Calculations on the (011) facet of LaAgBi10Ta4O28 in P1, triclinic with DFT (r2SCAN) yield a surface energy of 0.69 J/m².

With HSEsol, we obtain for Mg11InSe8S4 in P1, triclinic (without spin polarization) a calculated band gap of 1.44 eV.

With DFT (r2SCAN), we obtain for the (010) surface of NaNbO3 in Pnma a surface energy of 1.14 J/m².

With DFT (r2SCAN), we obtain for RbV16S4 in Cmmm, orthorhombic a mean surface energy of the equilibrium shape of 0.70 J/m², a share of the equilibrium shape on its main form of face of 71 % and an elongation of the equilibrium shape of 1.

Calculations on Nd4PoTe5 in Pmc2_1, orthorhombic with r2SCAN+rVV10 yield a bulk modulus of 54 GPa.

With r2SCAN+rVV10, we obtain for PbTb2I2 in P-3m1, trigonal a density of 7.27 g/cm³ and an energy above competing phases of -30 meV/atom.

Calculations on ScTiO in P4/nmm, tetragonal with DFT (r2SCAN) yield a largest atomic moment of 0.59 μB, a magnetisation of 0.00 T, a size of the spin polarisation at Fermi level of 0.00 % and a lead of parallel spins over the best other order of -32 meV per magnetic atom.

With an estimate of Ce³⁺'s light (r2SCAN+U ΔSCF and a learned potential's force constants, scaled to measurement), we obtain for Sr3YScO6 in R-3c, rhombohedral an estimated energy of Ce³⁺'s 5d-4f emission of 1.82 eV.

With HSE06, as a correction to r2SCAN+rVV10, we obtain for the (01-12) facet of CsZr2(AsO4)3 in R-3c, rhombohedral an ionisation energy by HSE06 of 8.72 eV.

With HSE06 with spin-orbit coupling, we obtain for AuVO3 in Pbcm an excess of the least direct gap over the band gap by HSE06 with spin-orbit coupling of 0.03 eV and a narrowing of HSE06's band gap by spin-orbit coupling of 0.10 eV.

Calculations on Ca2ThMoO4(AsO4)(PO4) in I4_1md, tetragonal with r2SCAN+U, scaled to measurement yield an energy of Mn²⁺'s emission from r2SCAN+U of 2.29 eV.

Calculations on Bi2Sb4O13 in C2/c with DFT (r2SCAN) yield a volume of 12.6 Å³ per atom.